{"compound": "zinc-blende AsGa", "space_group": "F4̄3m, No. 216", "system": "Mn dopant on a Ga site, net magnetization 4 μB (q = 0), 5 μB (q = -1)", "method": "r²SCAN", "remark": "depends on the cell's size; such values missed their lab check", "emission width at 0 K (electron capture at charge 0) [eV]": 0.08, "emission width at 0 K (hole capture at charge -1) [eV]": 0.07}
{"compound": "bare Ru(0001)", "system": "reaction AlEt3 → AlC4H9* + C2H5* + H* (in which further bonds part too; AlEt3 = triethylaluminium), 1.01 nm² cell", "method": "rev-vdW-DF2//r²SCAN+rVV10", "remark": "not checked against measurements", "reaction energy (from the separated reactants to the adsorbed products) [eV]": -3.17}
{"compound": "alpha-Al₂O₃", "system": "C-Zr pair (C_O–Zr_Al), charge -1, C1 symmetry, atom: the defect's C, with 3 Al and 1 Zr as neighbours", "method": "r²SCAN", "single-atom (Einstein) wavenumber (stiffest axis, with all other atoms held) [cm-1]": 980, "single-atom (Einstein) wavenumber (middle axis, with all other atoms held) [cm-1]": 828, "single-atom (Einstein) wavenumber (softest axis, with all other atoms held) [cm-1]": 601}
{"compound": "gas-phase dissociative ionization e⁻ + BMe2(PH3) → BMe2 + PH3⁺ + 2 e⁻", "method": "B2GP-PLYP-D3(BJ)//ωB97X-D3(BJ)", "remark": "not checked against measurements", "thermochemical threshold energy at 0 K [eV]": 10.58}
{"compound": "gas-phase dissociative ionization e⁻ + BHMe → BMe⁺ + H + 2 e⁻", "method": "ωB97M-V//ωB97X-D3(BJ)", "remark": "not checked against measurements", "thermochemical threshold energy at 0 K [eV]": 11.84}
{"compound": "m-HfO₂", "system": "C-F pair (C_O–F_O), net charge -1, at one O lattice position having 4 Hf atoms 2.14 to 2.25 Å away and another having 3 Hf atoms 2.04 to 2.14 Å away", "method": "r²SCAN", "Bader charge of O (mean over 3 atoms 3.1 Å from the defect's centre) [e]": -1.30, "Bader charge of Hf (one atom 3.1 Å from the defect's centre) [e]": 2.51, "Bader charge of Hf (one atom 3.3 Å from the defect's centre) [e]": 2.64, "Bader charge of O (one atom 3.3 Å from the defect's centre) [e]": -1.34, "Bader charge of O (one atom 4.0 Å from the defect's centre) [e]": -1.35, "Bader charge of O (one atom 4.8 Å from the defect's centre) [e]": -1.30}
{"compound": "chlorine incorporated in place of oxygen in an amorphous In-Zn-O network (In-to-Zn ratio of 5 to 1)", "system": "E_F = CBM, chemical-potential references ½Cl₂, ½O₂", "method": "HSE06", "remark": "a learned potential made the glass; not checked against measurements; some sites trap no further electrons", "standard deviation over sites of the formation energy (charge +1) [eV]": 0.25}
{"compound": "Ni_5 on θ-TaN(0001) terminated by 1 ML NH at the next N sites", "method": "PBEsol", "remark": "an idealized termination; the same calculation in r2SCAN+rVV10 missed its lab check; reactions weren't searched for, so a lower one may exist", "energy of a form that breaks surface bonds, relative to the lowest intact form [eV]": -1.30}